Calculated properties

Calculations on CuAg (space group I4<sub>1</sub>/amd) with MACE-MPA-0 (machine-learned potential) yield a formation energy of 0.1 eV per atom. Calculations on InGa<sub>3</sub>Te<sub>2</sub>S<sub>2</sub> (space group P3m1) with PET-OMat-S+D3(BJ) (machine-learned potential) yield a formation energy of -0.4 eV per atom. With OFR2, we obtain for PbSn<sub>2</sub>S<sub>2</sub>Se (space group Cmc2<sub>1</sub>) (remark: doubtful: it includes the strain energy of another functional's geometry) a formation energy of -0.5 eV per atom. With DFT-r2SCAN, we obtain for SrCuBi (space group P-6m2) a formation energy of -0.6 eV per atom. With DFT-PBEsol, we obtain for ZrMoN (space group P4/nmm) a formation energy of -1.3 eV per atom. Calculations on W<sub>2</sub>Re (space group Cmmm) with GAM yield a formation energy of 0.1 eV per atom. With MS0, we obtain for NaGaSiO<sub>4</sub> (space group I-4) a formation energy of -2.4 eV per atom. With rMS-RPBEl, we obtain for KCd2InSe2S2 (space group Fmm2) (remark: doubtful: it relaxed to a cell whose proportions differ from the given one's by over 8%) a formation energy of -0.7 eV per atom.